{"compound": "Hf4Ni4Si7", "space_group": "I4/mmm", "method": "r2SCAN", "crystal density [g/cm3]": 9.14, "decomposition energy ΔEd (compound minus competing phases) [meV per atom]": 11, "cohesive energy per atom [eV per atom]": 5.86, "D(EF) [per eV per atom]": 0.40}
{"compound": "Cu₂ZnSiTeSe₃", "space_group": "Cm, monoclinic", "system": "Pt dopant on a Cu site", "method": "the study of a defect (r2SCAN, against HSE06's band edges)", "defect formation energy E_f (EF at midgap, most favorable chemical potentials) [eV]": 2.57}
{"compound": "calcium tin oxide Ca₅Sn₃O", "space_group": "I4/mcm, tetragonal", "method": "HSE06", "theoretical bandgap [eV]": 0.0}
{"compound": "potassium iron oxide K₄Fe₂O₅", "space_group": "P2₁/c, monoclinic", "method": "r2SCAN+U", "elastic shear modulus [GPa]": 27, "Young's modulus of elasticity [GPa]": 69}
{"compound": "iron molybdenum oxide Fe₂MoO₄", "space_group": "Cm, monoclinic", "method": "r2SCAN", "formation energy [eV per atom]": -1.6}
{"compound": "Fe7Co4Ga", "space_group": "Cmmm", "method": "r2SCAN", "crystal density [g/cm3]": 8.35, "decomposition energy ΔEd (compound minus competing phases) [meV per atom]": 23, "cohesive energy per atom [eV per atom]": 4.70, "D(EF) [per eV per atom]": 0.35}
{"compound": "Li-La-Ga compound Li₃LaGa₂", "space_group": "C2/m, monoclinic", "method": "r2SCAN+rVV10", "crystal density [g/cm3]": 4.22, "decomposition energy ΔEd (compound minus competing phases) [meV per atom]": 43, "cohesive energy per atom [eV per atom]": 2.90, "D(EF) [per eV per atom]": 0.47}
{"compound": "Ti-Co-Bi compound Ti₄CoBi₂", "space_group": "I4/mcm, tetragonal", "method": "r2SCAN+rVV10", "crystal density [g/cm3]": 8.30, "decomposition energy ΔEd (compound minus competing phases) [meV per atom]": -37, "cohesive energy per atom [eV per atom]": 4.59, "D(EF) [per eV per atom]": 0.52}
{"compound": "Mn-Rh-Pt compound MnRh₁₆Pt₇", "space_group": "Cm, monoclinic", "system": "(010) facet", "method": "r2SCAN", "γ_surf [J m⁻²]": 2.4}
{"compound": "La-Pd-Cu compound LaPd₂Cu", "space_group": "I4/mmm, tetragonal", "system": "(112) facet", "method": "r2SCAN", "γ_surf [J m⁻²]": 0.8}
{"compound": "manganese iron germanide Mn₃FeGe₂", "space_group": "Ibam, orthorhombic", "method": "r2SCAN", "elastic shear modulus [GPa]": 28, "Young's modulus of elasticity [GPa]": 76}
{"compound": "SrZnB2O5", "space_group": "C2", "system": "(001) surface", "method": "r2SCAN", "γ_surf [J m⁻²]": 0.7}